Calculated properties

Crystal; Space group; Case; Functional; Result
monoclinic Zr5NO2; C2/c; -; r2SCAN; "a-axis lattice constant 10.95 Å; b 5.625 Å; unit cell dimension c 8.356 Å; calculated density 6.934 g cm⁻³; average distance from each atom to its closest neighbor 2.266 Å; cell angle beta (conventional cell) 110.9 °"
chalcopyrite CuGaTe2; I-42d; V substituting for Cu, 1 in 10; r2SCAN; "a-axis lattice constant 6.078 Å; unit cell dimension c 11.99 Å; average bond length at the dopant site (4 nearest neighbors) 2.694 Å; change in cell volume per atom 1.331 %"